Simulation summary

bare Ru(0001), C atom (bonded to H and 2 C, and to Ru of the surface; one of 2 alike) of intact adsorbed thiophene, coverage 0.99 per nm²
functional: r²SCAN ΔSCF on r²SCAN+rVV10 geometries
remark: not checked against measurements; at best metastable, as a reacted form is lower
core-level C 1s binding-energy shift (relative to C bonded to H and 2 C in gaseous thiophene, after adding the adsorbate-free surface's work function): -1.00 eV
initial-state part of the C 1s shift (relative to C bonded to H and 2 C in gaseous thiophene, after adding the adsorbate-free surface's work function): 2.04 eV
final-state (screening) part of the C 1s shift (relative to C bonded to H and 2 C in gaseous thiophene, after adding the adsorbate-free surface's work function): -3.04 eV

bare β-Si3N4(0001), C atom (bonded to 3 H and N; 2.0 Å above the adsorbate-free surface's top heavy atom) of intact adsorbed SiMe3(NMe2), coverage 0.67 per nm²
functional: HSE06 ΔSCF on r²SCAN+rVV10 geometries
remark: not checked against measurements; the surface is metastable, as it has a lower form; at best metastable, as a reacted form is lower
core-level C 1s binding-energy shift (relative to C bonded to 3 H and N in gaseous SiMe3(NMe2)): 0.26 eV